Calculated properties

The band of the wag of SiH2 bonded to two Si (one mode per cell) at the reacting site before the step H* + H* → H2(g) (with both atoms from the first of two neighbouring top atoms that aren't dimerised (SiH-H and GeH-H); each site atom also has an outer H) on H-covered Si(001)-2×1 (2.4 nm² cell) was studied in rev-vdW-DF2 (remark: not checked against measurements), where its out-of-plane IR intensity per cell equals 0.0 km/mol.

Within DFT-PBEsol, the band of the bend of OH bonded to Si (the lower in wavenumber of 2 such; one mode per cell) at the reacting site after the step O-SiHCl2* + H2O → O-SiHCl(OH)* + HCl (earlier: SiHCl3 binds at O-H and loses Cl as HCl) on a-SiO2 (4.1 OH/nm²) (slab model with a cell area of 1.5 nm²) (remark: not checked against measurements; one small patch, and a learned potential made the glass; the product may have lower forms; rough, from few k-points) is found to have an IR intensity per cell summed over both in-plane directions of 150 km/mol.